Calculated properties

Compound, Space group, Case, Method, Remark, S 2p binding energy minus that of sulfur substituting for oxygen in charge state 0 [eV]
quartz (silica), P3_221, "S(O)–As(Si), charge +1, atom: S with 1 As at 2.10 Å and 1 Si at 2.14 Å, part of the defect", PBEsol ΔSCF on r2SCAN geometries, "such values missed their lab check, which had only other elements", 2.17